DFT results

With r²SCAN, we obtain for an O atom (bonded to 2 In and 1 Ga; 3.15 Å from the defect) at an O vacancy (charge 0; the missing O was bonded to 1 In and 2 Ga; nearest metals Ga at 1.5 Å, Ga at 1.7 Å, In at 2.4 Å, In at 3.2 Å and Ga at 3.6 Å) in melt-quenched amorphous InGaZnO4 (quench rate 3 K/ps) (remark: not checked against measurements; a learned potential made the glass; with the core hole its sign may differ) an initial-state O 1s binding-energy shift (relative to its element's mean in the defect-free film) of -0.10 eV and an initial-state O 1s binding-energy shift (relative to the same atom without the defect) of 0.08 eV.